Computed values

With r2SCAN meta-GGA, we obtain for YAl2Si2 (#164) a modulus of rigidity of 47 GPa and a modulus of elasticity in tension of 118 GPa. With HSE06 hybrid DFT, we obtain for LiCd2InSe2S2 (#26) a theoretical smallest direct band-gap energy Eg,dir of 1.94 eV. Calculations on NiAs-type BaO (compare: structure) with LDA against the same structure relaxed again yield a LDA energy above the lower-energy polymorph in the trial report of -9 meV atom⁻¹. With HSE06 hybrid DFT, we obtain for RbNb3O7(O2) (#12) a net spin moment of 0.0 Bohr magnetons per atom. With G0W0 with spin-orbit coupling, we obtain for GaSi3C3N (#6) a theoretical electronic band gap of 3.9 eV. With r2SCAN meta-GGA, we obtain for La3In5O12(1 1 0) surface (#230) an ionization potential of 5.8 eV. Calculations on CaAsOF5 (P1) with r2SCAN meta-GGA yield a theoretical electronic band gap of 4.4 eV. Calculations on the (102) surface of LaCuAs2 (P4/nmm) with r2SCAN+rVV10 yield a γ_surf of 1.1 J/m².